formula & theory & remark & harmonic free energy of adsorption at 10 Pa and 200 °C [eV] & harmonic free energy of adsorption at 10 Pa and 300 °C [eV] & harmonic free energy of adsorption at 10 Pa and 400 °C [eV] \\
\hline
Al(C2H5)I2 adsorbed on Al/Cu-terminated η2-CuAl(001) (axes b < c < a) & RPBE//rev-vdW-DF2 & the same calculation in rev-vdW-DF2 missed its lab check on binding energies & 0.13 & 0.41 & 0.68 \\